First-principles data

At the PBEsol level, Ce3NpO8 (No. 166) (remark: the magnetic order is undecided) shows a maximum magnetic moment on an individual atom of 2.25 μB, a magnetic polarization J of 0.22 T, an absolute value of the spin polarization at EF of 94 % and an energy gain of the FM state over the most stable alternative spin configuration of 3 meV per magnetic atom. According to evGW0 from r²SCAN, PtSi3P2 (No. 1) has a minimum direct band gap (evGW0) of 1.77 eV. According to r²SCAN, BaPbO2 (No. 15) has a total magnetic moment per atom of 0.00 μ_B/atom. According to HSE06, V_Se⁰ in CdZn3Se4 (No. 215) (Se-rich) has a formation energy of 3.44 eV. At the r²SCAN+rVV10 level, the (100) surface of CuGa5O8 (F-43m) shows a surface formation energy of 1.03 J m-2. At the HSE06 level, LaCu2O4 (No. 15) shows an average volume per atom of 12.0 Å3/atom. At the r²SCAN level, In4SiS4 (210) (No. 205) shows a surface formation energy of 0.67 J m-2. At the the study of adsorption in HSE06 (starting from r²SCAN's structures) level, the (100) surface of luzonite-type InGa3P4 (P-43m) shows an E_ads of CO (HSE06) of -0.07 eV. At the r²SCAN level, PrPt2 (No. 227) shows a shear modulus μ of 72 GPa and a Young's modulus E of 189 GPa. According to r²SCAN, brucite magnesium dihydroxide (No. 164) has a theoretical energy gap of 5.20 eV. At the BEEF-vdW level, W3Si4 (I4/mmm) (compare: elements) shows a formation energy calculated with the BEEF-vdW functional of -0.280 eV atom⁻¹ and a Bayesian error estimate for the energy of formation (BEEF-vdW) of 0.235 eV atom⁻¹. At the r²SCAN level, interstitial Zn in Zr7O8N4 (P1) shows a single-atom zinc binding energy in the host of -4.34 eV, a voltage for inserting one zinc atom of -2.17 V, a relaxation volume of one Zn interstitial of 11.6 Å³ and a change in total cell magnetisation on addition of one zinc atom of 0.00 μB. At the HSE06 level, RbSrCl3 (No. 148) shows a formation energy per atom of -2.44 eV atom⁻¹. At the r²SCAN level, Rh7Ir3 (No. 12) shows a formation energy per atom of -0.01 eV atom⁻¹. At the PBEsol level, L12 NbZn3 (311) (No. 221) shows an electron work function of 4.06 eV. According to r²SCAN+U, Ba2ScMoO6 (No. 139) has a maximum magnetic moment on an individual atom of 0.51 μB, a magnetic polarization J of 0.00 T and an energy gain of the FM state over the most stable alternative spin configuration of -25 meV per magnetic atom. At the LDA level, BaPt3Cu2 (No. 191) shows an average volume per atom of 17.1 Å3/atom. At the r²SCAN level, Pb16Ti15TcO48 (No. 107) shows a theoretical energy gap of 1.46 eV. According to RPBE, Ti3Al2O (No. 213) (remark: −1.21 eV and −0.92 eV on other faces) has a RPBE adsorption energy of H of -1.32 eV. According to r²SCAN, YbNi4P2 (No. 136) has a total magnetic moment per atom of 0.00 μ_B/atom. At the r²SCAN level, Y5UN6 (No. 12) (remark: the magnetic order is undecided) shows a maximum magnetic moment on an individual atom of 0.91 μB, a magnetic polarization J of 0.07 T, an absolute value of the spin polarization at EF of 12 % and an energy gain of the FM state over the most stable alternative spin configuration of 1 meV per magnetic atom. At the HSE06 level, Ca23CuF48 (No. 65) shows a formation energy per atom of -3.97 eV atom⁻¹. At the r²SCAN level, MgCu2Ga3 (001) (No. 71) shows an electron work function of 4.16 eV. According to r²SCAN+rVV10, CaCd4O5 (No. 187) has a D_calc of 6.17 g/cm^3, a decomposition energy (negative if stable) of 90 meV/atom and a cohesion energy of 3.79 eV atom⁻¹. According to r²SCAN, Th2Zn17-type Sm2Fe15Al2 (R-3m) has an average volume per atom of 14.2 Å3/atom. According to r²SCAN+U, V_O⁰ in Mg2MnWO6 (No. 146) has a vacancy-induced change in total magnetic moment of 0.00 μB. At the r²SCAN level, La2Pt4AlSi3 (No. 115) shows an average volume per atom of 18.5 Å3/atom. According to HSE06, MgBeS2 (No. 122) has a theoretical smallest direct gap of 4.16 eV, a D_calc of 2.24 g/cm^3 and a decomposition energy (negative if stable) of 59 meV/atom. According to r²SCAN, Mg_i in α-lead(IV) oxide has a single-atom magnesium binding energy in the host of 5.61 eV, a voltage for inserting one magnesium atom of 2.80 V, a relaxation volume of one Mg interstitial of 22.0 Å³ and a change in total cell magnetisation on addition of one magnesium atom of 0.00 μB. According to r²SCAN, TiFe6Ge6 (0001) (No. 191) has an electron work function of 5.09 eV. At the r²SCAN level, ZrTa2C3 (P-3m1) shows an average volume per atom of 11.7 Å3/atom. According to HSE06, In6MoO12 (No. 148) has a theoretical energy gap of 3.74 eV.